Crystal & Space group & Case & Functional & Remark & Result \\
\hline
Bi2SeTe2 & - & 2D slab, 180°-twisted bilayer, Te-on-Se stacking & PBE+D3(BJ) & - & binding energy of the two layers 0.404 J/m² \\
ordered NbAs0.25P0.75 & Cm & - & MACE-MPA-0 (machine-learned potential) & - & volume 16.0 Å³/atom \\
PdRuCo8 & P2/c & 2 + 2 superlattice & MACE-MPA-0 (machine-learned potential) & - & shear modulus (Hill average) 96.99 GPa; Young's modulus (Hill average) 248.7 GPa; Poisson's ratio (Hill average) 0.282; longitudinal speed of sound in a polycrystal 5.786 km/s; transverse speed of sound in a polycrystal 3.187 km/s; elastic Debye temperature 464.4 K \\
InS & - & 2D slab, two stacked monolayers, same orientation, sulfur over hollow sites & PBE+D3(BJ) & - & ionization potential 6.10 eV \\
Li4Ag2BiSb & P-4m2 & 3 + 3 superlattice & PET-OMAD-S (machine-learned potential) & - & volume 18.3 Å³/atom \\
NbTaLi2O6 & R3 & - & PBEsol & - & volume 10.5 Å³/atom \\
GdLaO3 & P3m1 & - & PBE0 & - & largest spin moment on one atom 6.847 μB \\
Ni2PtFe & P2/m & - & LAK & doubtful: it includes the strain energy of another functional's geometry & formation energy -0.19 eV/atom \\